DFT results

An O atom (bonded to 3 In and 1 Ga; 3.62 Å from the defect) at interstitial H (charge -1; as a hydroxyl; nearest metals In at 2.6 Å, Zn at 2.7 Å, In at 2.7 Å, In at 2.7 Å and In at 2.8 Å) in amorphous In-Ga-Zn oxide (In:Ga:Zn = 2:1:2) was studied in LAK on r2SCAN geometries (remark: such values missed their lab check; a learned potential made the glass; it may ionize in a larger cell; metals trap two of the electrons, and in HSE06 such forms are almost never as stable as charge +1; includes a lasting rearrangement of the glass), where its quadrupole coupling C_Q of ¹⁷O equals 4.53 MHz.
Within HSE06 on r2SCAN geometries, an O atom (bonded to 1 In, 2 Ga and 1 Zn at 1.90 to 2.20 Å) in a-InGaZnO4 (quenched, defect-free, sample ID 4) (remark: such values missed their lab check; a learned potential made the glass) is found to have a quadrupole coupling C_Q of ¹⁷O of -2.49 MHz.
An O atom (bonded to 1 In, 1 Ga and 1 Zn; to 1 In, 1 Ga and 2 Zn without the defect; 2.74 Å from the defect) at interstitial H (charge -1; as a hydroxyl; nearest metals Ga at 2.3 Å, Zn at 2.4 Å, Zn at 2.7 Å, Zn at 2.8 Å and In at 3.0 Å) in In-Ga-Zn oxide (amorphous, 1:3:6 metal atomic ratio) was studied in r²SCAN (remark: such values missed their lab check; a learned potential made the glass; metals trap two of the electrons, and in HSE06 such forms are almost never as stable as charge +1; the sign means little, as η is near 1), where its quadrupole coupling C_Q of ¹⁷O equals 3.37 MHz and its field-gradient asymmetry η equals 0.91.
An O atom (bonded to 3 In and 1 Ga at 1.90 to 2.33 Å) in amorphous In-Ga oxide (In:Ga = 3:1) (defect-free, quenched sample 3) was studied in LAK on r2SCAN geometries (remark: such values missed their lab check; a learned potential made the glass), where its quadrupole coupling C_Q of ¹⁷O equals -1.64 MHz.
Within HSE06 on r2SCAN geometries, an O atom (bonded to 3 In and 1 Zn at 2.09 to 2.22 Å) in amorphous In-Zn-O with In:Zn = 2:1 (quenched, defect-free, sample ID 2) (remark: such values missed their lab check; a learned potential made the glass) is found to have a quadrupole coupling C_Q of ¹⁷O of 1.38 MHz.
An O atom (bonded to 3 Ga; 3.96 Å from the defect) at interstitial H (charge -1; as a hydroxyl; nearest metals Ga at 2.3 Å, In at 2.5 Å, In at 2.7 Å, In at 2.9 Å and Zn at 3.2 Å) in amorphous In-Ga-Zn oxide (In:Ga:Zn = 2:2:1) was studied in HSE06 on r2SCAN geometries (remark: such values missed their lab check; a learned potential made the glass; metals trap two of the electrons, and in HSE06 such forms are almost never as stable as charge +1), where its quadrupole coupling C_Q of ¹⁷O equals 5.32 MHz.
An O atom (bonded to 2 In and 2 Zn; 3.05 Å from the defect) at an O vacancy (charge 0; the missing O was bonded to 1 Ga and 3 Zn; nearest metals Ga at 1.4 Å, Zn at 1.7 Å, Zn at 2.0 Å, Zn at 2.2 Å and In at 2.9 Å) in In-Ga-Zn oxide (amorphous, 1:1:2 metal atomic ratio) was studied in LAK on r2SCAN geometries (remark: such values missed their lab check; a learned potential made the glass), where its quadrupole coupling C_Q of ¹⁷O equals 1.87 MHz.
Within HSE06 on r2SCAN geometries, an O atom (bonded to 1 In, 1 Ga and 1 Zn; 3.73 Å from the defect) at an O vacancy (charge 0; the missing O was bonded to 2 In and 2 Zn; nearest metals In at 2.1 Å, Zn at 2.1 Å, Zn at 2.6 Å, In at 3.2 Å and In at 3.5 Å) in amorphous In-Ga-Zn oxide (In:Ga:Zn = 4:2:3) (remark: such values missed their lab check; a learned potential made the glass; it may ionize in a larger cell; includes a lasting rearrangement of the glass) is found to have a quadrupole coupling C_Q of ¹⁷O of 5.05 MHz.
Within LAK on r2SCAN geometries, an O atom (bonded to 4 Ga at 1.88 to 2.30 Å) in amorphous In-Ga-O with In:Ga = 1:5 (quenched, defect-free, sample ID 1) (remark: such values missed their lab check; a learned potential made the glass) is found to have a quadrupole coupling C_Q of ¹⁷O of -3.88 MHz.
Within HSE06 on r2SCAN geometries, an O atom (bonded to 2 In and 1 Zn; 3.42 Å from the defect) at interstitial H (charge -1; as H on metal; nearest metals In at 1.9 Å, In at 2.1 Å, In at 2.9 Å, In at 3.2 Å and In at 3.7 Å) in amorphous In-Ga-Zn oxide (In:Ga:Zn = 3:1:1) (remark: such values missed their lab check; a learned potential made the glass; usually not the lowest form at this charge; includes a lasting rearrangement of the glass) is found to have a quadrupole coupling C_Q of ¹⁷O of -5.12 MHz.
Within r²SCAN, an O atom (bonded to 2 In, 1 Ga and 1 Zn at 1.85 to 2.17 Å) in In-Ga-Zn oxide (amorphous, 2:1:1 metal atomic ratio) (quenched, defect-free, sample ID 1) (remark: such values missed their lab check; a learned potential made the glass; the sign means little, as η is near 1) is found to have a quadrupole coupling C_Q of ¹⁷O of 2.12 MHz and a field-gradient asymmetry η of 0.94.
Within LAK on r2SCAN geometries, an O atom (bonded to 2 In, 1 Ga and 1 Zn at 1.86 to 2.26 Å) in amorphous In-Ga-Zn oxide (In:Ga:Zn = 5:1:3) (defect-free, quenched sample 1) (remark: such values missed their lab check; a learned potential made the glass) is found to have a quadrupole coupling C_Q of ¹⁷O of 2.58 MHz.